Simulation summary

silicon–carbon bond cleavage by HF under aqueous conditions for SiC or SiCO modeled as the cluster Si(OH)3-CH2CH2SiH3, with 3 extra explicit water molecules and 1 M etchant, via an associative route by r2SCAN-D4/SMD//B3LYP-D4 (remark: this method missed its lab check) → Gibbs free energy barrier at 25 °C (largest rise from the reactants or any preceding minimum) 148.7 kJ/mol, base-10 logarithm of the per-bond Eyring rate in s⁻¹ at 25 °C and an etchant concentration of 1 mol L⁻¹ -13.3
H3PO4-assisted Si(NHSiH3)(NH2)2-NH2 + H2O reaction (aqueous Si–N cleavage, silicon nitride cluster model), 3 additional explicit H₂O, etchant at 1 mol L⁻¹, alternative pathway (associative) rather than the lowest found by r2SCAN-D4/SMD//B3LYP-D4 (remark: this method missed its lab check; ωB97M-V's Si-N barriers are far below those from measured etch rates) → Gibbs free energy barrier at 25 °C (largest rise from the reactants or any preceding minimum) 30.0 kJ/mol
aqueous cleavage of the Si-O bond of Si(OH)3-OC2H5 (a cluster model of deposited SiO2) by acid hydrolysis with H3O⁺, with 3 extra explicit water molecules and 1 M etchant, via an associative route by r2SCAN-D4/SMD//B3LYP-D4 (remark: this method missed its lab check; probably too high, as the hydronium must stay beside the bond) → Gibbs free energy barrier at 25 °C (largest rise from the reactants or any preceding minimum) 63.5 kJ/mol, base-10 logarithm of the per-bond Eyring rate in s⁻¹ at 25 °C and an etchant concentration of 1 mol L⁻¹ 1.7
aqueous Si(OH)3-OPO(OH)2 + HF reaction (Si–O cleavage, cluster model of phosphosilicate glass), with 3 extra explicit water molecules and 1 M etchant, via an associative route by LC-ωPBE-D3(BJ)/SMD//B3LYP-D4 (remark: this method missed its lab check) → Gibbs free energy barrier at 25 °C (largest rise from the reactants or any preceding minimum) 38.7 kJ/mol, base-10 logarithm of the per-bond Eyring rate in s⁻¹ at 25 °C and an etchant concentration of 1 mol L⁻¹ 6.0